formula; functional; d(W-N) for the reacting bond of reactant 1 [Å]; W–N Mayer bond order in the first reactant (reacting bond); Hirshfeld charge of W in the first reactant [e]; reacting H-O bond distance in reactant 2 [Å]; MBO of the reacting H–O bond in reactant 2
gas-phase protolysis W((CH3)3CN)2(N(CH3)2)2 + CH3OH → W((CH3)3CN)2(N(CH3)2)(CH3O) + HN(CH3)2; ωB97X-D3(BJ); 1.97; 1.06; 0.65; 0.96; 0.98